Calculated properties

formula; system; functional; remark; result
interstitial Cl in a-InGaZnO₄ cooled at a rate of 270 K ps⁻¹; mean value over the sites; DFT-r2SCAN; "a learned potential made the glass; not checked against measurements; a lower hop is often missed; one hop doesn't show how mobile it is"; lowest single-hop barrier (charge -1, Cl moves to another place) 0.91 eV
one Cl atom replacing one O atom in amorphous In-Ga-Zn oxide (In:Ga:Zn atomic ratio 1:1:4); mean value over the sites; HSE06 (relaxed in HSE06); "a learned potential made the glass; not checked against measurements; a lower hop is often missed; one hop doesn't show how mobile it is"; lowest single-hop barrier (charge +1, Cl moves to another place) 1.32 eV
F_O in a-Ga₂O₃; mean value over the sites; HISS; "a learned potential made the glass; not checked against measurements; a lower hop is often missed; one hop doesn't show how mobile it is"; lowest single-hop barrier (charge +1, F moves to another place) 1.46 eV